crystal	space group	method	remark	result
Ba$_6$MoO$_{18}$W$_3$	R3, no. 146	GAM	doubtful: it includes the strain energy of another functional's geometry	mixing enthalpy with respect to R$\bar{3}$c Ba$_3$W$_2$O$_9$ and R$\bar{3}$c Ba$_3$Mo$_2$O$_9$ -0.794 meV atom⁻¹
Ba$_6$Mo$_3$O$_{18}$W	R3, no. 146	GGA-PBEsol	-	mixing enthalpy with respect to R$\bar{3}$c Ba$_3$W$_2$O$_9$ and R$\bar{3}$c Ba$_3$Mo$_2$O$_9$ -0.512 meV atom⁻¹; hole eff. mass (directional harmonic avg.) 5.239 m_0